Calculated properties

Task: estimate the harmonic transition-state theory on rev-vdW-DF2 result for the reaction Sc(N(CH3)2)3* → Sc(CH3NCH2)(N(CH3)2)2* + H* on Al/Sc-terminated Al3Sc(111) precovered with 3.4 CH3CH(CH2)CH3 per nm² (2.03 nm² cell) (remark: this method missed its lab check on clean surfaces' barriers; may be too fast, as any rise to the separated fragments isn't counted).
Answer: log10(k_f/s⁻¹) at 200 °C -5.3, log10(k_f/s⁻¹) at 300 °C -2.7, log10(k_f/s⁻¹) at 400 °C -0.9 and base-10 logarithm of the reaction probability per incident gas molecule at 300 °C, if not blocked by the layer -13.7

Q: What does harmonic transition-state theory on r²SCAN+rVV10//rev-vdW-DF2 give for the reaction Ir(EtCp)(chd)* → Ir(cyclo[C(CHCH3)CHCHCHCH])(chd)* + H* on Ir(211) precovered with 7.7 NH per nm² (1.82 nm² cell, chd: 1,3-cyclohexadiene) (remark: the same calculation in rev-vdW-DF2 missed its lab check on clean surfaces' barriers; an adsorbate's ring lies on the surface, and has nearly left its metal; may be too fast, as any rise to the separated fragments isn't counted)?
A: The log10(k_f/s⁻¹) at 200 °C is 3.8, the log10(k_f/s⁻¹) at 300 °C is 5.4 and the log10(k_f/s⁻¹) at 400 °C is 6.6.

Task: estimate the harmonic transition-state theory on RPBE//rev-vdW-DF2 result for HfCl4* + SiH3* → HfCl3* + SiH3Cl* on the Si-terminated HfSi(210) surface, Miller indices referred to axes b < c < a.
Answer: log10 of the site-normalized forward rate constant in s⁻¹ at unit coverages, 200 °C 1.8, log10 of the site-normalized forward rate constant in s⁻¹ at unit coverages, 300 °C 3.8, log10 of the site-normalized forward rate constant in s⁻¹ at unit coverages, 400 °C 5.2 and log₁₀(k_−1/s⁻¹), reverse step, per site with θ = 1 for each reacting adsorbate, T = 300 °C 6.0

Q: What does harmonic transition-state theory on optB88-vdW//rev-vdW-DF2 give for the surface reaction MoCl5* + SiH3* → MoCl4* + SiH3Cl* on the mixed Mo/Si-terminated (110) surface of tetragonal MoSi2 (remark: the same calculation in rev-vdW-DF2 missed its lab check on barriers)?
A: The log10 of the site-normalized forward rate constant in s⁻¹ at unit coverages, 200 °C is 6.3, the log10 of the site-normalized forward rate constant in s⁻¹ at unit coverages, 300 °C is 7.4, the log10 of the site-normalized forward rate constant in s⁻¹ at unit coverages, 400 °C is 8.2 and the log₁₀(k_−1/s⁻¹), reverse step, per site with θ = 1 for each reacting adsorbate, T = 300 °C is 3.6.